1. CrRu5 (Cm), (010) surface, 8.0 Å film: GGA-PBEsol surface energy σ 3.61 J/m2
2. Ti2MoAu intermetallic (P4/mmm, #123), (110) facet, 11.3-Å-thick slab: r²SCAN electron work function 4.32 eV
3. TiTa2Mo5 (I4/mmm): r²SCAN density of states within about 0.4 eV of the Fermi energy 0.798 states/eV per atom
4. chromium aluminum selenide (CrAlSe3) (Cmc21, #36): HSE12s maximum spin magnetic moment on a single atom 3.242 μB
5. YCoSn intermetallic (Pnma, #62), (100) facet, 10.8-Å-thick slab: GGA-PBEsol density of states within about 0.2 eV of the Fermi energy 0.754 states/eV per atom
6. scandium indium sulfide (Sc3InS) (R-3m, #166), Zn incorporated on the In sublattice (Zn_In), 1/7 substitution: HSE density of states within about 0.4 eV of the Fermi energy 0.436 states/eV per atom
7. niobium cobalt telluride (NbCoTe2) (P3m1, #156), two-dimensional structure, layer number N = 1: rVV10 formation enthalpy -0.26 eV per atom
8. calcium lead bromide (Ca2PbBr6) (P-31m, #162): HSE mean atomic volume 34.7 A^3/atom
9. Pd3Ag13 intermetallic (Amm2, #38), Zn incorporated on the Pd sublattice (Zn_Pd) (next to 11 Ag and 1 Pd), 1/6 substitution: r²SCAN substitution energy 0.29 eV
10. CuBSe2 (C2/m), As substituting for Se (4-fold site), 1 in 16: r²SCAN a-axis length 10.05 Å, b lattice parameter 7.287 Å, lattice parameter c 4.093 Å, average distance from the impurity site to the 2 nearest atoms 2.080 Å, relative variation of the volume per atom 0.283 %
11. Cu2CoSiO5 (C2/m, #12): r²SCAN+rVV10 maximum spin magnetic moment on a single atom 2.648 μB
12. MgFe2 (Fd-3m), neutral Mg vacancy, 24-atom cell, Mg-rich: r²SCAN E_form 2.42 eV